Computed values

TiMnInC in P6_3mc, #186 | DFT (PBEsol) | near-Fermi-level density of states (DOS, window half-width ≈ 0.2 eV) 0.577 states/eV per atom | spin polarisation near the Fermi level -24.77 % | G_VRH 92.00 GPa | polycrystalline Young's modulus (Hill) 229.1 GPa | second-order elastic constant C11 281.3 GPa | second-order elastic constant C12 90.62 GPa
ScAsO4 in P2_1/c, #14 | r2SCAN meta-GGA | effective mass of electrons 0.53 m₀
HHgOF in Pmn2_1, #31 | HSE06 hybrid DFT | D_calc 7.807 g/cm³ | average nearest-neighbor distance ⟨dNN⟩ 1.483 angstrom | length of lattice vector a 3.617 angstrom | b-axis lattice constant 5.706 angstrom | c-axis lattice parameter 4.876 angstrom | average Hg-site bond length (6 nearest neighbors) 2.375 angstrom
ScPt2Au in P4/mmm | LAK | near-Fermi-level density of states (DOS, window half-width ≈ 0.2 eV) 0.182 states/eV per atom | average band velocity magnitude at EF 4.073 10⁵ m/s
Cr3Pt5 in P4/mmm, #123, lattice fixed to that of V3Pt5 | r2SCAN meta-GGA | average nearest-neighbor distance ⟨dNN⟩ 2.667 angstrom | average Cr-site bond length (12 nearest neighbors) 2.691 angstrom
Zr2TiPt4Si4 in Immm, #71, uniaxial [010] strain of +2.4%, laterally clamped | r2SCAN meta-GGA | near-Fermi-level density of states (DOS, window half-width ≈ 0.4 eV) 0.351 states/eV per atom | strain energy 8.630 meV atom⁻¹ | σ_uniaxial (tensile > 0) 7.023 GPa
HfZr7C4O in R3m, #160 | MACE-MPA-0 (machine-learned potential) | wavenumber of the lowest-lying optical phonon at the Brillouin zone centre (negative if imaginary) 116.7 cm⁻¹
PtIn2 in I4/mcm, #140, lattice fixed to that of RhIn2 | r2SCAN meta-GGA | calculated bandgap energy 0.0 eV
HfTiPd2Ni2Al2 in Pmn2_1, #31, +2% biaxial strain parallel to (001) | AM05 | near-Fermi-level density of states (DOS, window half-width ≈ 0.4 eV) 0.695 states/eV per atom
Zr3PtS6Se2 in P3m1, #156 | r²SCAN+rVV10 | V/N 23 A^3/atom
Ca2CuAgNiO2S2 in I-4m2, #119 | DFT (PBEsol) | V/N 14 A^3/atom
SnC in P-4m2, #115 | MS-B86bl | near-Fermi-level density of states (DOS, window half-width ≈ 0.2 eV) 0.317 states/eV per atom
C4H12Cl2CoN20 in P4nc, #104, under 16 GPa pressure | r2SCAN meta-GGA | max. atomic spin moment ms 0.856 μB
Y2ZnIn in Imm2, #44 | HSE12 | near-Fermi-level density of states (DOS, window half-width ≈ 0.2 eV) 0.472 states/eV per atom | average band velocity magnitude at EF 4.044 10⁵ m/s
In2AlSe4 in I-4 | DFT (PBEsol) | near-Fermi-level density of states (DOS, window half-width ≈ 0.4 eV) 0.271 states/eV per atom | energy difference ΔE with respect to the I-42m ordered configuration 14.88 meV atom⁻¹
Lu2AsSb in R-3m | SevenNet-l3i5 (machine-learned potential) | wavenumber of the lowest-lying optical phonon at the Brillouin zone centre (negative if imaginary) 73.53 cm⁻¹
anticotunnite Li2S | HSE06@PBE | calculated smallest direct gap 5.119 eV
CoNiCu6 in P4/mmm, #123 | EAM (force field) | second-order elastic constant C44 88.94 GPa | ν_VRH 0.306 | longitudinal sound speed in the polycrystalline material 4.842 km s⁻¹ | aggregate shear-wave velocity VS 2.562 km s⁻¹ | Debye temperature derived from elastic moduli 376.4 K
Al6PAs2Sb3 in Cm, #8 | GW (G0W0@r²SCAN) | calculated bandgap energy 1.5 eV
TaCu5 in P-62m | EAM (force field) | second-order elastic constant C44 43.48 GPa | ν_VRH 0.331 | longitudinal sound speed in the polycrystalline material 4.259 km s⁻¹ | aggregate shear-wave velocity VS 2.141 km s⁻¹ | Debye temperature derived from elastic moduli 309.2 K
GaAl2BAs4 in Imm2, #44 | r2SCAN meta-GGA | V/N 21 A^3/atom
CaNi2AlIn in I-4m2, #119 | BEEF-vdW | E_form -0.3 eV atom⁻¹
Cl in C2/m, #12 | HSE06+D3(BJ) | calculated smallest direct gap 3.324 eV
AgNa2Cl3 in P-3m1, #164 | RPA@r²SCAN (remark: doubtful: it includes the strain energy of another functional's geometry) | E_form -1.6 eV atom⁻¹